Simulation summary

Formula; Case; Functional; Remark; Result
transition state of the gas-phase reaction HfCpCl3 + Si(OCH3)(OSiH3)3 → Hf(OSi(OSiH3)3)CpCl2 + CH3Cl; "singlet path; second reactant: a molecular model of a methoxy group; surface modeled: silica"; ωB97X-D3(BJ); -; "length of the breaking Hf–Cl bond 2.53 Å; bond order (Mayer) of the Hf–Cl bond undergoing cleavage 0.62; length of the breaking C–O bond 2.16 Å; bond order (Mayer) of the C–O bond undergoing cleavage 0.26; d(Hf–O) of the forming bond 2.10 Å; forming-bond Hf-O Mayer BO 0.56"
transition state for the gas-phase ligand-exchange reaction HfCl₄ + Si₂H₆ → HfHCl₃ + SiH₃SiH₂Cl; along the singlet reaction coordinate; ωB97X-D3(BJ); -; "length of the breaking Hf–Cl bond 2.57 Å; bond order (Mayer) of the Hf–Cl bond undergoing cleavage 0.52; length of the breaking Si–H bond 1.73 Å; bond order (Mayer) of the Si–H bond undergoing cleavage 0.42; d(Hf–H) of the forming bond 1.93 Å; forming-bond Hf-H Mayer BO 0.47"
gaseous HfCl; name: hafnium monochloride; ωB97X-D3(BJ); -; R_Hf–Cl 2.310 Å
transition state of the gas-phase reaction HfCp2Cl2 + C6H5OH → Hf(OC6H5)Cp2Cl + HCl; "singlet path; second reactant: a molecular model of a phenolic hydroxyl; surface modeled: an oxidised carbon mask, or a resist"; ωB97X-D3(BJ); -; "length of the breaking Hf–Cl bond 3.38 Å; bond order (Mayer) of the Hf–Cl bond undergoing cleavage 0.38; length of the breaking H–O bond 1.07 Å; bond order (Mayer) of the H–O bond undergoing cleavage 0.64; d(Hf–O) of the forming bond 2.20 Å; forming-bond Hf-O Mayer BO 0.49"
gas-phase reaction HfCpCl3 + cyclo[OSiH2OSiH2] → Hf(OSiH2OSiH2Cl)CpCl2; "second reactant: a molecular model of a siloxane ring of two Si; surface modeled: silica"; ωB97X-D3(BJ); -; "reacting Hf-Cl bond length in reactant 1 2.35 Å; Hf–Cl Mayer bond order in the first reactant (reacting bond) 1.10; Hirshfeld charge of Hf in the first reactant 0.56 e; r(Si-O) for the reacting bond of reactant 2 1.68 Å; Mayer bond order of the reacting Si-O bond in the second reactant 1.06; reaction-site Si charge in the second reactant from Hirshfeld population analysis 0.5 e"
transition state of the gas-phase reaction HfCl4 + cyclo[NHSiH2NHSiH2] → Hf(cyclo[NSiH2NHSiH2])Cl3 + HCl; "singlet path; second reactant: a molecular model of a silazane ring of two Si; surface modeled: silicon nitride"; ωB97X-D3(BJ); -; "length of the breaking Hf–Cl bond 2.88 Å; bond order (Mayer) of the Hf–Cl bond undergoing cleavage 0.33; length of the breaking H–N bond 1.68 Å; bond order (Mayer) of the H–N bond undergoing cleavage 0.11; d(Hf–N) of the forming bond 2.04 Å; forming-bond Hf-N Mayer BO 0.94"
the transition state of the gas-phase reaction HfCpCl3 + HOSiH2OSiH2OH → Hf(OSiH2OSiH2OH)CpCl2 + HCl; "singlet path; second reactant: a molecular model of a pair of neighbouring silanols; surface modeled: silica"; ωB97X-D3(BJ); another of the model's groups binds in the highest saddle, which may lie too low; "length of the breaking Hf–Cl bond 2.91 Å; bond order (Mayer) of the Hf–Cl bond undergoing cleavage 0.40; length of the breaking H–O bond 1.59 Å; bond order (Mayer) of the H–O bond undergoing cleavage 0.12; d(Hf–O) of the forming bond 2.07 Å; forming-bond Hf-O Mayer BO 0.69"
reactant complex of the gas-phase reaction HfCpCl3 + SiH3OSiOSiH3 → Hf(SiCl(OSiH3)2)CpCl2; "singlet; second reactant: a molecular model of a twofold Si, which is a silylene; surface modeled: silica"; ωB97X-D3(BJ); -; "Hf-Cl bond length (bond that breaks during the reaction) 2.55 Å; Mayer bond order of the Hf–Cl bond broken in the reaction 0.60; d(Hf–Si) for the bond formed by the reaction 3.45 Å; MBO of the Hf–Si bond that forms in the reaction 0.04; d(Si–Cl) for the bond formed by the reaction 2.46 Å; MBO of the Si–Cl bond that forms in the reaction 0.54"
the gas-phase reaction HfCpCl3 + SiCl(OSiH3)3 → HfCl4 + Si(OSiH3)3(cyclo[CHCHCHCHCH]); "second reactant: a molecular model of a chloride; surface modeled: silica"; ωB97X-D3(BJ); -; "Hf-Cl distance (new bond, first product) 2.31 Å; Mayer bond order of the new Hf-Cl bond in the first product 1.17; Hirshfeld partial charge on the Hf atom of the first product 0.66 e; length of the new silicon–carbon bond in the second reaction product 1.87 Å; Mayer's bond order for the new silicon-carbon bond in the second-listed product 0.98; partial atomic charge (Hirshfeld) of the reaction-center Si in product 2 0.56 e"
saddle point of the gas-phase HfCl₄ + c-(OSiH₂OSiH₂OSiH₂OSiH₂) → Hf(OSiH₂OSiH₂OSiH₂OSiH₂Cl)Cl₃ reaction; "singlet path; second reactant: a molecular model of a siloxane ring of four Si; surface modeled: silica"; ωB97X-D3(BJ); another of the model's groups binds in the highest saddle, which may lie too low; "length of the breaking Hf–Cl bond 2.67 Å; bond order (Mayer) of the Hf–Cl bond undergoing cleavage 0.41; length of the breaking Si–O bond 1.88 Å; bond order (Mayer) of the Si–O bond undergoing cleavage 0.66; d(Hf–O) of the forming bond 2.13 Å; forming-bond Hf-O Mayer BO 0.51"